formula, space group, case, method, remark, result
MnTi(BO3)2, "R-3, No. 148", temp. 300 K, r2SCAN+U, -, cubic forces at classical thermal displacements percent of harmonic 13; four phonon percent of heat carrying phonons scattering 5; tunnelling percent of conductivity 4
Al2(CN2)3, "R-3c, No. 167", temp. 300 K, r²SCAN, -, frequency below which heat is carried in 100 nm grains (50%) 133 cm-1; frequency below which heat is carried in 100 nm grains (90%) 341 cm-1
scandium indium sulfide Sc8InS4, "I4/m, No. 87", -, r²SCAN, -, highest phonon energy 50 meV
barium indium chromium fluoride BaInCrF6, "P3m1, No. 156", -, r2SCAN+U, -, rms displacement along one axis at 0 K (Ba) 0.042 Å; rms displacement along one axis at 0 K (In) 0.050 Å; rms displacement along one axis at 0 K (Cr) 0.042 Å; rms displacement along one axis at 0 K (F) 0.070 Å
SrSc2S4, Pnma, at 600 K, r²SCAN, -, lattice thermal conductivity within one 100 nm grain (a) 1.3 W/(m K); lattice thermal conductivity within one 100 nm grain (b) 2.6 W/(m K); lattice thermal conductivity within one 100 nm grain (c) 1.3 W/(m K)
Ca-Fe-Al compound CaFe4Al8, "I4/mmm, No. 139", -, GGA-PBEsol, -, resistivity at 300 K (a) 19 μΩ cm; resistivity at 300 K (c) 37 μΩ cm
strontium bismuth indium oxide Sr2BiIn3O8, "R3m, No. 160", -, r²SCAN, -, mean on site force constant (Sr) 147 N/m; mean on site force constant (Bi) 249 N/m; mean on site force constant (In) 243 N/m; mean on site force constant (O) 148 N/m
lithium molybdenum sulfide LiMoS2, "P-1, No. 2", electron transport, r2SCAN with spin–orbit coupling, "The undoped crystal's own electrons and holes change the coefficient by 10 μV/K or more up to 10¹⁸ per cm³ at 900 K, and the second set's often at heavier doping and lower temperature too. Those values hang on the gap, and on giving electrons and holes the same relaxation time. r2SCAN usually makes a gap too narrow. HSE06 gives these bands a gap of 1.59 eV", Seebeck coefficient at 600 K (doping 1e+18 per cm³) -724 μV/K; Seebeck coefficient at 600 K (doping 1e+19 per cm³) -526 μV/K; Seebeck coefficient at 600 K (doping 1e+20 per cm³) -329 μV/K; Seebeck coefficient at 600 K (doping 1e+21 per cm³) -142 μV/K
Al5O6(BO3), "Cmc21, No. 36", mobile holes (h⁺), HSE06 with spin–orbit coupling, "The holes are so heavy that they may hop rather than move in bands, which the calculation assumes", Seebeck coefficient at 300 K (doping 1e+18 per cm³) 771 μV/K; Seebeck coefficient at 300 K (doping 1e+19 per cm³) 572 μV/K; Seebeck coefficient at 300 K (doping 1e+20 per cm³) 373 μV/K; Seebeck coefficient at 300 K (doping 1e+21 per cm³) 170 μV/K
gallium tin oxide Ga2SnO4, "Ama2, No. 40", mobile holes (h⁺), HSE06 with spin–orbit coupling, -, Seebeck coefficient at 300 K (doping 1e+18 per cm³) 725 μV/K; Seebeck coefficient at 300 K (doping 1e+19 per cm³) 526 μV/K; Seebeck coefficient at 300 K (doping 1e+20 per cm³) 328 μV/K; Seebeck coefficient at 300 K (doping 1e+21 per cm³) 134 μV/K
silver rhodium fluoride Ag2RhF8, "C2/m, No. 12", -, PBEsol+U, -, highest polar longitudinal frequency 635 cm-1
Mg2TeO5, C2/c, electrons, HSE06 with spin–orbit coupling, -, Seebeck coefficient at 900 K (doping 1e+18 per cm³) -537 μV/K; Seebeck coefficient at 900 K (doping 1e+19 per cm³) -340 μV/K; Seebeck coefficient at 900 K (doping 1e+20 per cm³) -159 μV/K